Computed values

Compound & Symmetry & System & Functional & Remark & net magnetization [μB per atom] \\
\hline
Pt₃Mn₄ & R3 & at 5 GPa & HSE12s & not the ground state & 2.65 \\
Y2ScTiO6 & R-3 & - & GGA-PBEsol & - & 0.10 \\